DFT results

According to r2SCAN+rVV10, the ligand transfer O* + SiF4 → O-SiF3* + F*, which hands F to a top Mo atom (originally bonded to 6 O) on bare α-MoO3(010) (1.29 nm² cell) (remark: the slab may be too thin) has a F-Mo separation at the saddle point (bond formed in the reaction) of 2.22 angstrom, a Si-O separation at the saddle point (bond formed in the reaction) of 1.83 angstrom, a r(Si-F) at the TS, bond broken of 1.78 angstrom and a lower bound on the imaginary frequency of the transition state of 104 cm^-1.